Calculated properties

Formula	Space group	Theory	Result
cubic Ba<sub>2</sub>BiTaO<sub>6</sub>	-	MACE-MPA-0 (machine-learned potential)	energy relative to the Amm2 structure -71.13 meV/atom
Ti2WRu3	Cmmm	DFT-PBE	volume 14.8 Å³ per atom